With r²SCAN, we obtain for Er3GaS6 [Pnnm] a B0 of 92 GPa.

With r²SCAN, we obtain for Mg3IrO6 [R3] a B0 of 157 GPa.

With r²SCAN, we obtain for Y3GaSi3 [Cmcm] a B0 of 83 GPa.

With r²SCAN, we obtain for Cu2ZnGeSe2S2 [Pmn21] a B0 of 74 GPa.

Calculations on KAg23S8F8 [P1] with r²SCAN yield a B0 of 53 GPa.

With r²SCAN, we obtain for rhombohedral SrUO4 a B0 of 147 GPa.

Calculations on Sc3S2 [R-3m] with PBEsol yield a B0 of 89 GPa.

With r²SCAN, we obtain for Zn3N4Te [Pmn21] a B0 of 150 GPa.